Simulation summary

Ti2TaNbSi8 (Pm, no. 6)
functional: DFT-r2SCAN
formation energy: -0.43 eV/atom